Computed values

[TM] yttrium palladium arsenide YPdAs2 [C2/m, monoclinic], neutral yttrium-on-palladium antisite, 32-atom supercell, elemental reference states (remark: doubtful: it includes the strain energy of another functional's geometry): energy of formation = -1.12 eV
[HSE06] Ga4N2PAs [Pm, monoclinic], neutral gallium-on-arsenic antisite, 32-atom supercell, elemental reference states (remark: doubtful: it includes the strain energy of another functional's geometry): energy of formation = 1.47 eV
[MACE-MPA-0 (machine-learned potential)] Y6Sb2As3Te [P-1], neutral Sb-on-As antisite (site 1 of 2), 36-atom cell, from the pure elements: energy of formation = 0.97 eV
[r2SCAN] scandium sesquisulfide (Sc2S3) [R-3, rhombohedral], neutral scandium vacancy (site 3 of 3), supercell size: 30 atoms, chemical potential limit: S-rich: energy of formation = 3.91 eV
[r2SCAN+SOC] ScPd9Ag2 intermetallic [P4/mmm, tetragonal], neutral silver-on-palladium antisite (site 1 of 4), 24-atom supercell, elemental reference states (remark: doubtful: it includes the strain energy of another functional's geometry): energy of formation = 0.53 eV
[optB88-vdW] lead tin sulfide Pb3SnS4 [P-1, triclinic], neutral sulfur vacancy (next to 4 Pb and 2 Sn), 32-atom supercell, elemental reference states (remark: doubtful: it includes the strain energy of another functional's geometry): energy of formation = 2.42 eV
[vdW-DF3-opt2] GaY4TeSe2 [P2/m, monoclinic], neutral tellurium vacancy, 32-atom supercell, elemental reference states (remark: doubtful: it includes the strain energy of another functional's geometry): energy of formation = 3.64 eV
[TM] LaPt3Al2 intermetallic [P6/mmm, hexagonal], neutral interstitial aluminum, 36-atom supercell, elemental reference states (remark: doubtful: it includes the strain energy of another functional's geometry): energy of formation = 1.36 eV
[r2SCAN+D3(BJ)] Ga2In3PAs4 [Cm, monoclinic], neutral gallium-on-indium antisite (next to 2 As and 2 P), 30-atom supercell, elemental reference states: energy of formation = -0.07 eV
[PBEsol] CuBa2O2F2 [I4/mmm, tetragonal], neutral oxygen vacancy, 35-atom supercell, elemental reference states: energy of formation = 2.53 eV
[BLYP] beryllium zinc selenide BeZnSe2 [P-4m2, tetragonal], neutral interstitial beryllium, 32-atom supercell, elemental reference states (remark: doubtful: it includes the strain energy of another functional's geometry): energy of formation = 3.51 eV
[MS-PBEl] SrY2Ni4Ga2 intermetallic [C2/m, monoclinic], neutral nickel vacancy (8-fold site), 27-atom supercell, elemental reference states (remark: doubtful: it includes the strain energy of another functional's geometry): energy of formation = 0.88 eV